{"compound": "Ba2Sc2Sn2O", "space_group": "I4/mmm", "method": "DFT (r2SCAN)", "shear modulus [GPa]": 29.7, "Young's modulus [GPa]": 71.9, "Poisson ratio": 0.21, "density [g/cm³]": 5.27, "hydrostatic bulk modulus [GPa]": 39.2, "universal anisotropy index": 1.4}
{"compound": "CsCl-type TmIn", "method": "DFT (r2SCAN)", "shear modulus [GPa]": 22.6, "Young's modulus [GPa]": 60.6, "Poisson ratio": 0.34, "density [g/cm³]": 9.35, "hydrostatic bulk modulus [GPa]": 64.1, "universal anisotropy index": 8.8}
{"compound": "Sc3RhAl3Si2", "space_group": "P-62m", "method": "DFT (r2SCAN)", "shear modulus [GPa]": 87.5, "Young's modulus [GPa]": 211, "Poisson ratio": 0.20, "density [g/cm³]": 4.08, "hydrostatic bulk modulus [GPa]": 118, "universal anisotropy index": 0.16}
{"compound": "La8Rh5Au", "space_group": "I-4", "method": "DFT (r2SCAN)", "shear modulus [GPa]": 15.5, "Young's modulus [GPa]": 42.9, "Poisson ratio": 0.38, "density [g/cm³]": 8.13, "hydrostatic bulk modulus [GPa]": 59.3, "universal anisotropy index": 0.81}
{"compound": "Sr6Fe5O15", "space_group": "P1", "method": "r2SCAN+U", "shear modulus [GPa]": 50.7, "Young's modulus [GPa]": 130, "Poisson ratio": 0.28, "density [g/cm³]": 5.01, "hydrostatic bulk modulus [GPa]": 95.7, "universal anisotropy index": 0.63}
{"compound": "RuIr2", "space_group": "P-3m1", "method": "DFT (r2SCAN)", "shear modulus [GPa]": 242, "Young's modulus [GPa]": 595, "Poisson ratio": 0.23, "density [g/cm³]": 19.2, "hydrostatic bulk modulus [GPa]": 365, "universal anisotropy index": 0.22}
{"compound": "Ag2Al2TeS3", "space_group": "C2", "method": "DFT (r2SCAN)", "shear modulus [GPa]": 18.7, "Young's modulus [GPa]": 50.9, "Poisson ratio": 0.36, "density [g/cm³]": 4.39, "hydrostatic bulk modulus [GPa]": 59.6, "universal anisotropy index": 0.79}
{"compound": "CaLaFeSbO6", "space_group": "P1", "method": "r2SCAN+U", "shear modulus [GPa]": 57.9, "Young's modulus [GPa]": 154, "Poisson ratio": 0.33, "density [g/cm³]": 5.94, "hydrostatic bulk modulus [GPa]": 145, "universal anisotropy index": 0.21}
{"compound": "AgAl3", "space_group": "R-3m", "method": "DFT (r2SCAN)", "shear modulus [GPa]": 38.4, "Young's modulus [GPa]": 102, "Poisson ratio": 0.33, "density [g/cm³]": 4.81, "hydrostatic bulk modulus [GPa]": 97.1, "universal anisotropy index": 0.43}
{"compound": "Sc2BiTe", "space_group": "R3m", "method": "r2SCAN+rVV10", "shear modulus [GPa]": 35.5, "Young's modulus [GPa]": 90.2, "Poisson ratio": 0.27, "density [g/cm³]": 6.72, "hydrostatic bulk modulus [GPa]": 64.7, "universal anisotropy index": 0.43}
{"compound": "YMn3Pd12", "space_group": "P4/mmm", "method": "DFT (r2SCAN)", "shear modulus [GPa]": 52.7, "Young's modulus [GPa]": 142, "Poisson ratio": 0.35, "density [g/cm³]": 10.3, "hydrostatic bulk modulus [GPa]": 154, "universal anisotropy index": 1.2}
{"compound": "Ni2ZnSi2", "space_group": "P-3m1", "method": "DFT (r2SCAN)", "shear modulus [GPa]": 77.6, "Young's modulus [GPa]": 202, "Poisson ratio": 0.30, "density [g/cm³]": 6.37, "hydrostatic bulk modulus [GPa]": 167, "universal anisotropy index": 0.36}